We ran HSE06 on an O vacancy in amorphous InGaZnO4 (cooled at 3 K/ps) (mean over 5 sites with 1 In + 1 Ga + 2 Zn around the O site) (remark: a learned potential made the glass; not checked against measurements) and found that its lowest single-hop barrier (charge +2, the vacancy moves) is 0.57 eV.